At the r2SCAN+rVV10 level, the etch step (*Si)SiBr3 + Cl2(g) → *SiCl + SiBr3Cl(g) (Cl2 breaking the last Si-Si back bond; once the site has reacted with 2 Br2) on Si(100)-(2×1), with one Br on each dimer atom (1.18 nm² cell) (remark: includes the strain of a crowded layer; may include the relief of strain in an etched pit) shows a change in supercell dipole along the outward surface normal, from the pre-reaction surface to the post-reaction surface free of gaseous products of 0.10 e Å.